Computed values

rhombohedral ordered In₀.₆Al₀.₄P₀.₈Sb₀.₂ in R3m, (112̄0) surface, film 8.3 angstroms in thickness | PBEsol | surface formation energy 0.7 J m⁻²
tetragonal ordered Hf₀.₅Zr₀.₂₅Ti₀.₂₅O₂ in P4̄2m, neutral Hf monovacancy, 24-site supercell, all Δμ = 0 relative to the elemental phases | r2SCAN | formation energy 17.8 eV
Na2MgSnSe4 in I-4, (100) surface, 17.2 Å film | HISS | ionization energy 6.9 eV
tetragonal Ta₅Pd₂ in I4/mmm | optPBE-vdW | average DOS within approximately ±0.4 eV of the Fermi level 0.877 states/eV per atom
orthorhombic Ir₆CoGa₅ in Immm, neutral Ir monovacancy (8-fold site), 24-site supercell, all Δμ = 0 relative to the elemental phases | OFR2 (remark: doubtful: it includes the strain energy of another functional's geometry) | formation energy 0.5 eV
Ga5AlP6 in P-4m2, neutral Al-on-Ga antisite (site 2 of 3), 48-atom cell | r2SCAN | average outward breathing displacement of the defect's nearest neighbours 0.002 Å | maximum host-atom displacement 0.004 Å
rhombohedral SrMg₂Pt in R3m, (112̄0) surface, film 13.8 angstroms in thickness | r2SCAN+SOC (remark: doubtful: it includes the strain energy of another functional's geometry) | surface formation energy 0.8 J m⁻²
cubic Cs₂PdH₆ in Fm3̄m | r2SCAN | v_L (polycrystal) 2.431 km s⁻¹ | transverse elastic wave velocity in the polycrystal 1.248 km s⁻¹ | elastic Debye temperature θ_D 152.6 K
monoclinic ordered Ta₀.₅Nb₀.₅As₀.₁₂₅P₀.₈₇₅ in Cm, neutral Nb monovacancy (site 4 of 4), cell size N_atoms = 32 | r2SCAN+SOC | average DOS within approximately ±0.4 eV of the Fermi level 0.348 states/eV per atom
trigonal VCo₂NiSi₅ in P3m1 | r2SCAN-L | average DOS within approximately ±0.4 eV of the Fermi level 0.297 states/eV per atom
monoclinic BiSbSSeTe in Pm | r2SCAN+D3(BJ) | directional harmonic mean hole mass ⟨1/m_h*⟩⁻¹ 0.261 m_e | alloy formation enthalpy from the Pm parent compounds Sb₂SSeTe and Bi₂SSeTe -2.608 meV atom⁻¹
trigonal ZrP₂O₆F₂ in P3̄m1, 2D form, 1-layer-thick film | HSEsol | calculated minimum direct band gap 6.070 eV
orthorhombic perovskite yttrium indium oxide, Ga-on-In substitution, substitution level 1/8 | SevenNet-0+D3(BJ) (machine-learned potential) | substitution energy -0.7 eV
orthorhombic ScZr₂In₃ in Cmmm, (010) surface, film 13.3 angstroms in thickness | HSE06 | calculated band gap 0.0 eV
NaHgF3 in R3c, (11-20) surface, 8.8 Å film | r2SCAN+D3(BJ)-ATM | ionization energy 7.6 eV
tetragonal Ti₂CrCo in P4/mmm, (110) surface, film 4.2 angstroms in thickness | MACE-MPA-0 (machine-learned potential) | surface formation energy 1.9 J m⁻²